First-principles data

BiMoO4 (Pna21) by r²SCAN (remark: the magnetic order is undecided) -> largest site-resolved magnetic moment 0.48 μ_B, μ0M 0.13 T, energy by which FM order is favored over the best competing order 2 meV per magnetic atom
La4As3 (I-43d) by r2SCAN+rVV10 -> density 6.70 g/cc, E_compound − E_competing phases 21 meV/atom, cohesive energy per atom 5.28 eV per atom, DOS at the Fermi level 1.05 per eV per atom
GdNi4Cd (F-43m) by r²SCAN -> largest site-resolved magnetic moment 7.09 μ_B, μ0M 0.85 T, absolute spin polarisation at the Fermi level 48 %
Mg2RuO4 (P4122) by HSE -> volume 10.9 Å³ per atom
MnGaAl2 (I4/mmm) by r²SCAN -> volume 14.6 Å³ per atom
Sr5Bi2Te2Se6 (P-3m1), light: sun, lifetime: 1, gap: G0W0, bands: semilocal by G0W0@r2SCAN, with r2SCAN's spin-orbit correction -> theoretical bandgap of the PV cell absorber 0.69 eV
Rb3BP2 (C2/c) by r²SCAN -> density 2.79 g/cc, E_compound − E_competing phases -132 meV/atom, cohesive energy per atom 3.08 eV per atom
Ti4MoC4N (R-3m) by r²SCAN -> net spin moment 0.00 μB/atom